We ran r²SCAN on the recoil ejection of MoCl2 from the surface of monolayer of MoS2, then modified (S replaced by Cl: 2.9 per nm²) (kick along the outward normal to the group MoCl2 as a whole with ligands that it shared with its neighbours, which has 4 Mo-S and 4 Cl-Mo bonds to the surface and whose Mo lies 1.90 Å below the highest atom, 1.40 nm² cell at 0 K) and found that its mean length of its Mo-S bonds to the surface (before the kick) is 2.38 Å, its mean length of its Cl-Mo bonds to the surface (before the kick) is 2.55 Å, its mean Mo-Cl bond length within the group (before the kick) is 2.62 Å, its total Bader charge of the group (before the kick) is 0.05 e, its Bader charge of the kicked Mo (before the kick) is 1.08 e and its mean Bader charge of the Mo bonded to it (before the kick) is 1.10 e.
We ran r²SCAN on N trapped at a vacancy of C in TiC (Fm-3m) (N next to 6 Ti) and found that its vibrational energy ħω of N in the fixed host (lowest of three modes) is 64 meV, its vibrational energy ħω of N in the fixed host (middle of three modes) is 64 meV and its vibrational energy ħω of N in the fixed host (highest of three modes) is 64 meV.
When a Zn atom (bonded to 4 O; 3.75 Å from the defect) at interstitial H (charge -1; as H on metal; nearest metals In at 1.8 Å, Zn at 1.8 Å, Zn at 2.8 Å, Zn at 2.9 Å and Zn at 3.0 Å) in a-In-Zn-O (cation ratio In:Zn = 1:5) is calculated with r²SCAN (remark: such values missed their lab check; a learned potential made the glass; usually not the lowest form at this charge), the quadrupole coupling C_Q of ⁶⁷Zn is -20.6 MHz and the field-gradient asymmetry η is 0.83.
We ran HSE06 ΔSCF on r2SCAN geometries on an In atom (neighbours O at 2.06, 2.13, 2.27 and 2.30 Å; H at 1.82 Å; nearest metal Zn at 3.29 Å; 1.82 Å from the defect) at an O vacancy holding one H (charge -1; as H on metal; the missing O was bonded to 4 In; nearest metals In at 2.0 Å, In at 2.2 Å, In at 2.3 Å, In at 2.4 Å and Zn at 3.3 Å) in a-In-Zn-O (cation ratio In:Zn = 5:1) (remark: not checked against measurements; a learned potential made the glass; it may ionize in a larger cell; metals trap two of the electrons, and in HSE06 such forms are almost never as stable as charge +1; without the cell's charged background, about 0.2 eV higher per unit of positive charge) and found that its core-level In 3d binding-energy shift (relative to its element's mean in the defect-free film) is 0.19 eV.
When a C vacancy near the interface of Al2O3 on 4H-SiC(0001) (4.0 Å into the 4H-SiC from interface 1, the Si face, (0001), of 4H-SiC against Al2O3, at a site bonded to 4 Si) is calculated with r²SCAN (remark: one site in one model; the same calculation in HSE06 missed its lab check), the effective correlation energy U (charge +1) is 0.21 eV, the effective correlation energy U (charge 0) is 1.02 eV and the effective correlation energy U (charge -1) is 0.05 eV.
When a surface O atom (bonded to Al, and to Si of the adsorbate; level with the adsorbate-free surface's top heavy atom) beside the adsorbed product of the step O-H* + Si2Cl6 → O-Si(SiCl3)Cl2* + HCl (SiCl3 = trichlorosilyl) on a-Al2O3 with OH coverage of 7.2 nm⁻² (adsorbate coverage of 0.90 per nm²) is calculated with r2SCAN ΔSCF on r2SCAN+rVV10 geometries (remark: its lab check passed, but had no case like this; one small patch, and a learned potential made the glass; the surface is metastable, as it has a lower form; the product may have lower forms), the core-level O 1s binding energy (from the vacuum level of the adsorbate-free surface, calibrated to one measured line) is 536.20 eV, the core-level O 1s binding-energy shift (relative to the substrate's own line) is 0.16 eV, the initial-state part of the O 1s shift (relative to the substrate's own line) is 0.02 eV and the final-state (screening) part of the O 1s shift (relative to the substrate's own line) is 0.14 eV.
We ran PW6B95-D3(BJ)//ωB97X-D3(BJ) on the product complex of the gas-phase abstraction Ru(Me-amd)2(CO)2 + OH → Ru(CH3NC(CH2)NCH3)(Me-amd)(CO)2 + H2O (doublet; Me-amd: N,N'-dimethylacetamidinate) (remark: not checked against measurements) and found that its enthalpy at 298 K relative to the separated reactants is -114.5 kJ/mol.
When a Si dangling-bond defect with mixed Si2O back-bonding near the Si(001)-SiO2 interface (model 3) (0.7 Å into the Si from interface 2, total charge 0, reaction: Si• + HF → Si-F + H) is calculated with HSE (remark: one path at one site in one model; not checked against measurements), the reaction energy from separated reactants to separated products is 0.31 eV.
When a P-3m1 hexagonal La2O3 (01-11) film, free-standing, 6 cation layers (hkl for a 3.9 × 3.9 × 6.1 Å cell, 2×1 in-plane cell, +3 NH3 per face per 55 Å²) is calculated with r2SCAN+rVV10 (remark: not checked against measurements), the effective coordination number in cation layer 1 (counted from the surface, mean of both faces) is 5.9, the effective coordination number in cation layer 2 (counted from the surface, mean of both faces) is 6.0 and the effective coordination number in cation layer 3 (counted from the surface, mean of both faces) is 5.9.
We ran RPBE on r2SCAN geometries on vanadium diffusion by exchange with a vacancy in Ti2AlC (P63/mmc) (V substituting for Al together with an Al vacancy as the initial state, whose lowest-energy solute-vacancy complex places V on an Ti site) (remark: not checked against measurements; the host rearranges differently round the pair and the lone vacancy) and found that its solute-vacancy binding energy (positive if they attract) is 0.27 eV.
We ran ωB97M-V//r2SCAN+rVV10 on Ta(NMe2)5 adsorbed on GaN(0001), with NH2 on three in four of the top Ga atoms and NH3 on the rest (molecularly adsorbed at 0.95 per nm²) (remark: not checked against measurements; the slab has an unscreened polarization field) and found that its adsorption energy (negative if bound) is -0.91 eV.
When a substrate-free layer, 3.1 nm thick, parallel to the (111) plane of Cu (copper) (Fm-3m) (15 layers of atoms, upper face decorated with ordered oxygen adatoms at an areal density of 9 nm⁻²) is calculated with RPBE on rescaled r2SCAN geometries (remark: this method missed its lab check on elements' work functions), the work function (mean of the top and bottom faces) is 5.52 eV.
When the reaction AlH3(N(CH3)3)* → AlH3* + N(CH3)3* on Ir(111) precovered with 2.5 Me-amd per nm² (1.61 nm² cell, Me-amd: N,N'-dimethylacetamidinate) is calculated with harmonic transition-state theory on RPBE//rev-vdW-DF2 (remark: it may split as it lands; the barrier may be too high, as the path starts above the reactants' lowest state; may be too fast, as any rise to the separated fragments isn't counted), the log10 of the forward rate constant in s⁻¹ (200 °C) is -8.2, the log10 of the forward rate constant in s⁻¹ (300 °C) is -4.4 and the log10 of the forward rate constant in s⁻¹ (400 °C) is -1.8.
We ran r²SCAN on Co substituting for Ru at the coincidence interface of RuAl(110) with Ti-terminated TiN(111) (most stable site, one solute atom per 1.64 nm², matched at 13:21 surface cells, rotated by 11.3°, TiN strained by 1.7% and -1.2%) (remark: an idealized interface, with no sites tried inside the TiN) and found that its shortest Co-Al distance from the solute is 2.40 Å, its shortest Co-Ru distance from the solute is 2.85 Å, its Bader charge of the Co solute is -1.49 e, its Hirshfeld magnetic moment of the Co solute is 0.21 μB and its Voronoi volume of the Co solute is 12.5 Å³.
We ran RPBE//rev-vdW-DF2 on Al(CH3)2Cl(ads) → Al(CH3)2(ads) + Cl(ads) on the Rh(100) surface (remark: it probably has a faster way to split) and found that its activation barrier from the adsorbed reactant is 0.22 eV and its energy of the transition state relative to the gas-phase reactant is -0.59 eV.
When an O vacancy with added F near the interface of amorphous ZrO2 on amorphous Al2O3 (0.1 Å into the amorphous Al2O3 from interface 1) is calculated with r²SCAN (remark: one site in one model; shallow levels aren't counted; the defect moves or rebonds away from this site; includes a wider rearrangement of the stack), the stable charge with the Fermi level at the VBM of amorphous ZrO2 is 1 e and the stable charge with the Fermi level at the CBM of amorphous ZrO2 is -1 e.
When an In atom (with a share of the trapped electrons; neighbours O at 2.12, 2.15, 2.21 and 2.23 Å; nearest metal In at 2.74 Å; 3.24 Å from the defect) at interstitial H (charge -1; as a hydroxyl; nearest metals Ga at 2.3 Å, Zn at 2.5 Å, Zn at 3.0 Å, In at 3.2 Å and Zn at 3.4 Å) in amorphous indium gallium zinc oxide with an atomic ratio of In:Ga:Zn = 1:3:2 is calculated with r²SCAN (remark: such values missed their lab check, which had only other elements; a learned potential made the glass; metals trap two of the electrons, and in HSE06 such forms are almost never as stable as charge +1; the sign means little, as η is near 1), the quadrupole coupling C_Q of ¹¹⁵In is 106 MHz and the field-gradient asymmetry η is 1.
We ran GGA-PBEsol on the band of the Hf-O stretch of O bonded to Hf and Mo (mixed with the skeletal bend at Mo bonded to five O; the lower in wavenumber of 2 such; 3 modes per cell) at the reacting site after the step O-MoO2Cl* + H2O → O-MoO2(OH)* + HCl (earlier: MoO2Cl2 binds at O-H and loses Cl as HCl) on hydroxylated monoclinic HfO2(-111) slab carrying 2.3 bridging and 2.3 terminal OH groups per square nanometer (in-plane cell area of 1.3 nm²) (remark: not checked against measurements; the product may have lower forms; less sure, as it couples to atoms that were held) and found that its infrared intensity (per cell, field normal to the surface) is 5.5 km/mol.
When Cd on Ga's site in beta-Ga2O3 (C2/m) (charge 0, spin 1/2, on the Ga site with 6 O at a mean 2.00 Å, about C1 symmetry) is calculated with PBEsol on HSE06 geometries, the net spin on all the Cd atoms is 0.11 electrons, the net spin on all the Ga atoms is -0.01 electrons and the net spin on all the O atoms is 0.90 electrons.
We ran r2SCAN+rVV10 on the band of the antisymmetric Ru-C stretch of CH bonded to two C and Ru (one mode per cell) at the reacting site after the step O-H* + Ru(EtCp)(dmpd) → O-Ru(EtCp)* + Hdmpd (dmpd = 2,4-dimethylpentadienyl) on α-cristobalite SiO2(101) surface with 4.9 single silanol groups per nm² (in-plane cell area of 1.6 nm²) (remark: such values missed their lab check in r2SCAN+rVV10; the product may have lower forms) and found that its harmonic wavenumber is 489 cm-1 and its harmonic wavenumber with D in place of H is 459 cm-1.
When Si-H oxidation at an edge Si(OH)-H site of an H-terminated Si₁₀ cluster model of Si(100), by aqueous H2O2/NH3 (microsolvated by 3 additional waters, 1 M etchant with its components preassociated, oxidation via a stepwise route) is calculated with r2SCAN-D4/SMD//B3LYP-D4 (remark: this method missed its lab check; the change with temperature is unreliable), the log10 of the Eyring rate per bond in s⁻¹ (80 °C, 1 mol/L of preassociated etchant) is 5.5.
When the reaction Te-O + HF → Te-F + H-O of one molecule with one Te-O bond in amorphous-phase TeO2 (minimum from a search over such bonds) is calculated with PBE0-D3(BJ) on r2SCAN+rVV10 geometries (remark: barely checked against measurements; a learned potential made the glass; probably about 0.2 eV too low, to judge by coupled cluster on molecules; the molecule may have easier ways to react), the transition-state energy (relative to the free gas and the empty glass) is -0.14 eV.
When a free-standing 1.04 nm thick (111) film of AuAl2 (Fm-3m) (9 atomic layers, both faces Al-terminated and cut 0.87 Å above the next Au layer) is calculated with r²SCAN (remark: not checked against measurements), the excess energy over the bulk crystal (0 K) is 0.266 eV/atom and the excess energy per nominal surface area (0 K) is 1.23 J/m².
We ran DD-RSH-CAM on Ag at the Zr position (Ag_Zr) in HfZrO4 (HZO) (P21) (atomically ordered alloy) and found that its distance from the Ag atom to its nearest neighbour, O (charge +1) is 1.98 Å, its displacement of the Ag atom from the lattice site (charge +1) is 0.25 Å, its distance from the Ag atom to its nearest neighbour, O (charge -1) is 2.11 Å, its displacement of the Ag atom from the lattice site (charge -1) is 0.23 Å, its distance from the Ag atom to its nearest neighbour, O (charge -2) is 2.09 Å and its displacement of the Ag atom from the lattice site (charge -2) is 0.18 Å.
We ran LAK on r2SCAN geometries on an O atom (bonded to 1 In and 3 Zn; 3.35 Å from the defect) at an O vacancy (charge 0; the missing O was bonded to 1 In and 2 Zn; nearest metals Zn at 1.2 Å, In at 1.8 Å, Zn at 2.5 Å, Zn at 3.3 Å and Zn at 3.3 Å) in amorphous indium gallium zinc oxide with an atomic ratio of In:Ga:Zn = 2:1:3 (remark: such values missed their lab check; a learned potential made the glass) and found that its quadrupole coupling C_Q of ¹⁷O is 2.49 MHz.
When Cl at a subsurface interstitial site of the Co/Si-terminated CoSi2(110) surface (1.2 Cl/nm², most stable site at a depth of 2.15–4.3 Å) is calculated with rev-vdW-DF2 (remark: metastable, as a structure with a displaced host atom lies over 1 eV lower), the height of Cl above the clean surface's top atoms is -2.07 Å, the distance from Cl to the nearest Co is 2.08 Å, the distance from Cl to the nearest Si is 2.15 Å and the Bader charge of Cl is -0.87 e.
We ran r2SCAN+rVV10 on the etch step ClF3(g) → ClF2 (near the surface, with no covalent bond to it) + F (held as an anion, near the surface but with no covalent bond to it), with none of the surface's bonds parted (the first reaction of ClF3 near the Si-N back bond (to *NH) of (*N)2(*NH)SiF) on (0001) surface of β-Si3N4 with 6.0 NH2 nm⁻² and 6.0 NH nm⁻² (surface area of 1.50 nm² per cell) (remark: the gas has taken charge in one state, which semilocal DFT tends to put too low) and found that its zero-point correction to the reaction energy (from the separated reactants to the product) is -0.04 eV.
When N on O's site near the interface of amorphous HfO2 on amorphous In3GaZn2O8 (6.4 Å into the amorphous In3GaZn2O8 from interface 1, at a site bonded to 1 Ga + 2 In + 1 Zn) is calculated with HSE (remark: one site in one model; a metastable level; the glass itself may hold the carrier; includes a wider rearrangement of the stack; this method missed its lab check; includes rebonding), the vertical level above valence band of amorphous In3GaZn2O8 (charge 0 to +1) is -0.07 eV, the relaxation energy after the vertical transition (charge 0 to +1) is 1.53 eV and the mass-weighted displacement ΔQ between the charge states (+1/0) is 12.0 amu^½ Å.
We ran LAK on r2SCAN geometries on an O atom (bonded to 3 In; 1.61 Å from the defect) at an O vacancy (charge +2; the missing O was bonded to 4 In; nearest metals In at 2.2 Å, In at 2.3 Å, In at 2.4 Å, In at 2.8 Å and Zn at 3.2 Å) in amorphous In-Zn oxide (In:Zn = 1:1) (remark: such values missed their lab check; a learned potential made the glass) and found that its quadrupole coupling C_Q of ¹⁷O is 3.17 MHz.
We ran PBEsol on HSE06 geometries on a Ga dangling bond (backed by three N) with added F (charge 0; at the interface at the Ga face (0001) of GaN; nearest its centre are F at 0.9 Å, Ga at 0.9 Å and N at 2.2 Å) in a stack of GaN with SiO2 films on its polar faces (remark: atoms' shifts narrowly missed their lab check; one small model of the interface) and found that its initial-state Ga 2p binding-energy shift caused by the defect (one atom 3.2 Å from the defect's centre) is 0.02 eV, its initial-state O 1s binding-energy shift caused by the defect (one atom 3.3 Å from the defect's centre, the lower in value of 2 sorts there) is -0.30 eV, its initial-state O 1s binding-energy shift caused by the defect (one atom 3.3 Å from the defect's centre, the higher in value of 2 sorts there) is -0.21 eV, its initial-state Ga 2p binding-energy shift caused by the defect (mean over 2 atoms 3.3 Å from the defect's centre) is 0.06 eV, its initial-state Si 2p binding-energy shift caused by the defect (one atom 3.4 Å from the defect's centre) is -0.15 eV and its initial-state O 1s binding-energy shift caused by the defect (one atom 3.6 Å from the defect's centre) is -0.25 eV.
We ran r²SCAN on Ta at a Cu site of the [001] Σ5 (310) symmetric tilt grain boundary in θ-CuAl2 (site of lowest segregation energy, one solute atom per 0.91 nm²) (remark: a lower, rearranged form isn't counted) and found that its shortest Ta-Cu distance from the solute is 2.59 Å, its shortest Ta-Al distance from the solute is 2.67 Å and its Voronoi volume of the Ta solute is 16.1 Å³.
We ran GGA-PBEsol on the band of the symmetric Mo-C stretch of CH bonded to two C and Mo (one mode per cell) at the reacting site after the step aniline → NHPh* + H* (aniline dissociates at a bond to H) on pristine Mo(110) (in-plane cell area of 1.1 nm²) (remark: such values missed their lab check in r2SCAN+rVV10; the product may have lower forms) and found that its harmonic wavenumber is 359 cm-1.